r2SCANh gives Zn2Ge3O8 (P4_332) a net spin moment of 0.00 Bohr magnetons per atom.
HSE06 hybrid DFT gives HgCu2GeTe2Se2 (C2) a net spin moment of 0.00 Bohr magnetons per atom.
HSE06 hybrid DFT predicts that Li8SiO6 (P6_3cm) has a net spin moment of 0.00 Bohr magnetons per atom.
HSE06 hybrid DFT gives YNbO2(SeO3)2 (P21/c) a net spin moment of 0.00 Bohr magnetons per atom.
r2SCAN meta-GGA predicts that LuCd4O10B3 (Cm) has a net spin moment of 0.00 Bohr magnetons per atom.
r2SCAN meta-GGA gives CaCr4C4 (I4/m) a net spin moment of 0.33 Bohr magnetons per atom.
HSEsol gives hexagonal delafossite ScCuO2 a net spin moment of 0.00 Bohr magnetons per atom.
r2SCAN meta-GGA gives Y3Hf2N4 (yttrium hafnium nitride) (C2/m) a net spin moment of 0.00 Bohr magnetons per atom.
r2SCAN+rVV10 predicts that LaY2TaO7 (lanthanum yttrium tantalum oxide) (Cmcm) has a net spin moment of 0.00 Bohr magnetons per atom.
HSE06 hybrid DFT predicts that Ta2LaSrO3N3 (Cm) has a net spin moment of 0.00 Bohr magnetons per atom.
r2SCAN meta-GGA predicts that La2Sc2Ga2O (lanthanum scandium gallium oxide) (I4/mmm) has a net spin moment of 0.00 Bohr magnetons per atom.
r2SCAN meta-GGA predicts that Fe5Ga2Si (iron gallium silicide) (I4/mmm) has a net spin moment of 0.00 Bohr magnetons per atom.